We ran HSE03 on a sheet of InGaTe2 [No. 186] (1L) and found that its calculated band gap is 1.93 eV.